DFT results

[r2SCAN with HSE06 band edges] ZrIr2/CdS(000-1) interface (remark: this method failed its lab check): electron barrier = -0.07 eV, hole barrier = 2.23 eV
[r2SCAN with HSE06 band edges] Bi on c-BN(001) (remark: this method failed its lab check): electron barrier = 3.03 eV, hole barrier = 2.75 eV
[r2SCAN+rVV10 with HSE06 band edges] Os(0001)–monolayer SnS2 interface (remark: the sheet didn't stay whole; this method failed a lab check: a barrier's change between two contacts, against spectra): electron barrier = 0.722 eV, hole barrier = 1.741 eV
[r2SCAN+rVV10 with HSE06 band edges] cubic Ir(100)/monoclinic Ga2O3(100) stack (remark: this method failed a lab check: a barrier's change between two metals on one substrate): electron barrier = 0.78 eV, hole barrier = 3.39 eV; vs experimental value: Ir on Ga2O3 (β): Schottky barrier for electrons = 1.29 eV (n-type, e-beam evaporated contact, ideality factor 1.45, I-V)